[DFT (PBEsol)] MoPt2 (Immm), -2% uniaxial strain along [010] (remark: without LO-TO splitting): highest zone-center phonon = 192 cm⁻¹